| Compound | Case | Functional | Remark | Number of back bonds broken in the simulation cell |
|---|---|---|---|---|
| initially clean Cu(110) after adsorption of 1.4 Cl atoms per nm² | lateral cell area of 0.72 nm² | r2SCAN+rVV10 | - | 0.0 |
| initially bare Ge(100), with buckled dimers (p(2×2)), after adsorbing 4.7 Cl per nm² | 1.28 nm² cell | r2SCAN+rVV10 | - | 0.0 |
| β-Si3N4(0001) with 6.0 NH2 and 6.0 NH per nm², after adsorbing 5.3 HCl per nm² | lateral cell area of 1.50 nm² | r2SCAN+rVV10 | - | 0.0 |
| hydroxylated monoclinic ZrO2(-111), with 4.5 bridging OH per nm², after replacing 3.0 OH per nm² by Br | 1.33 nm² cell | r2SCAN+rVV10 | - | 0.0 |
| rearranged form of bare monoclinic HfO2(001), after replacing 5.7 O per nm² by S | lateral cell area of 1.05 nm² | r2SCAN+rVV10 | a rebuilt layer, which a real surface needn't reach | 2 |
| 1L-MoS2 after S → F exchange of 11.5 S per nm² | lateral cell area of 1.40 nm² | r2SCAN+rVV10 | - | 0.0 |
| formerly bare AlN(10-10) after exchanging 1.1 N per nm² for F at 3 F per N | lateral cell area of 0.93 nm² | r2SCAN+rVV10 | - | 0.0 |
| a rearranged form of amorphous Al2O3 with OH, after replacing 0.9 OH per nm² by Br | 1.11 nm² cell | r2SCAN+rVV10 | one patch of a glass that a learned potential made | 0.0 |
| clean RuAl(110) surface after uptake of 12.0 O atoms/nm² | lateral cell area of 1.00 nm² | r2SCAN+rVV10 | a rebuilt layer, which a real surface needn't reach; r2SCAN+rVV10's magnetism here may be an artefact; this coverage is unstable against its neighbours, or a lower structure was missed | 32 |
| initially clean Ni(110) after adsorption of 2.9 H atoms per nm² | lateral cell area of 0.68 nm² | r2SCAN+rVV10 | its electronic state is in doubt | 0.0 |
| restructured a-SiO2 with F after substituting 2 F for each of 4.1 O atoms per nm² | lateral cell area of 1.45 nm² | r2SCAN+rVV10 | a rebuilt layer, which a real surface needn't reach; one patch of a glass that a learned potential made | 1 |
| rearranged form of fluorinated rutile TiO2(110), with terminal F and bridging F, after replacing 5.2 O per nm² by 2 F each | lateral cell area of 1.15 nm² | r2SCAN+rVV10 | a rebuilt layer, which a real surface needn't reach; sensitive to the slab's thickness | 8 |
| (100)-(2×1) Si0.5Ge0.5 with a single H on each dimer atom, after trading 6.5 H per nm² for I | lateral cell area of 1.23 nm² | r2SCAN+rVV10 | one random arrangement of the alloy | 0.0 |
| initially bare Al(111), after adsorbing 3.6 O per nm² | 0.83 nm² cell | r2SCAN+rVV10 | - | 0.0 |
| hydroxylated rutile SnO2(110), with 4.7 terminal OH and 4.7 bridging OH per nm², after replacing 0.8 OH per nm² by F | lateral cell area of 1.29 nm² | r2SCAN+rVV10 | sensitive to the slab's thickness | 0.0 |
| GaN(0001), with OH on three in four of the top Ga atoms and H2O on the rest, after replacing 1.0 OH per nm² by F | 1.05 nm² cell | r2SCAN+rVV10 | the polar slab has an unscreened field; the starting surface has a lower form | 0.0 |
| Si(110), with one H on each top Si atom, after replacing 7.2 H per nm² by Cl | 1.25 nm² cell | r2SCAN+rVV10 | - | 0.0 |
| pre-fluorinated wurtzite ZnO(10-10) (rearranged, F-bearing) that has lost 0.7 O/nm² and gained 2 F in place of each lost atom | lateral cell area of 1.34 nm² | r2SCAN+rVV10 | a rebuilt layer, which a real surface needn't reach | 5 |
| a rearranged form of bare C54-TiSi2(001), after adsorbing 15.3 Cl per nm² | 1.57 nm² cell | r2SCAN+rVV10 | a rebuilt layer, which a real surface needn't reach | 40 |
| initially clean Ag(100) after adsorption of 3.0 Br atoms per nm² | lateral cell area of 1.33 nm² | r2SCAN+rVV10 | - | 0.0 |
| initially clean Ir(111) after adsorption of 1.3 Br atoms per nm² | lateral cell area of 0.76 nm² | r2SCAN+rVV10 | - | 0.0 |
| initially clean TiN(100) with 8.4 nm⁻² N exchanged for O | lateral cell area of 0.71 nm² | r2SCAN+rVV10 | - | 0.0 |
| initially bare diamond(100), with symmetric dimers (2×1), after adsorbing 7.9 H per nm² | 1.01 nm² cell | r2SCAN+rVV10 | r2SCAN+rVV10's magnetism here may be an artefact | 0.0 |
| clean InP(110) surface after uptake of 1.4 H atoms/nm² | lateral cell area of 1.47 nm² | r2SCAN+rVV10 | - | 0.0 |